Calculated properties

Within DFT-PBEsol, WCrB2 (I41md) is found to have a volume of 9.3 Å³ per atom.